Calculated properties

Within LAK on r2SCAN geometries, an O atom (bonded to 1 In, 1 Ga and 1 Zn; 3.72 Å from the defect) at interstitial H (charge -1; as H on metal; nearest metals Zn at 1.6 Å, Ga at 1.7 Å, Zn at 3.0 Å, Zn at 3.2 Å and Ga at 3.3 Å) in glassy InGaZnO₄ (remark: such values missed their lab check; a learned potential made the glass; usually not the lowest form at this charge) is found to have a quadrupole coupling C_Q of ¹⁷O of 4.59 MHz.